Calculated properties

At the r²SCAN+rVV10 level, the 180° domain wall on (21-30) in wurtzite MgSe (an IDB* with a kink every 2½ cells, whose step moves those kinks) (remark: not checked against measurements) shows an E$_{DW}$ of 95.1 mJ/m², a domain-wall sideways-motion barrier per unit area (entire wall advancing one step) of 63.3 mJ/m², a field needed to eliminate the energy barrier to moving the whole wall at 0 K of 19 MV/cm and a polarization change across the domain wall of 101.0 μC cm⁻².

According to r²SCAN on r²SCAN+rVV10 geometries, the 180° domain wall on (10-10) in wurtzite Ga0.565Sc0.435N (the zigzag inversion boundary IDB*, one random arrangement of 216 sites) (remark: not checked against measurements) has an E$_{DW}$ of 201 mJ/m² and a mean barrier for uniform one-step translation of the domain wall without kinks or nuclei of 240 mJ/m².

According to LDA on r²SCAN+rVV10 geometries, a 180° domain wall on the (100) plane of Pca2_1 Hf$_{0.5}$Zr$_{0.5}$O$_{2}$ (with the tetragonal pattern reversed and the polar layers in register, cations ordered in planes that alternate along c, at +1% biaxial strain across the polar axis) (remark: not checked against measurements) has an E$_{DW}$ of 270.8 mJ/m² and a barrier for the whole domain wall to move one step, with oxygen crossing the cation plane of 39.2 mJ/m².

According to r²SCAN on r²SCAN+rVV10 geometries, the 180° domain wall on (100) in tetragonal PbTi0.833Hf0.167O3 (one random arrangement of 180 sites) (remark: not checked against measurements) has an E$_{DW}$ of 163 mJ/m² and a mean barrier for uniform one-step translation of the domain wall without kinks or nuclei of 65 mJ/m².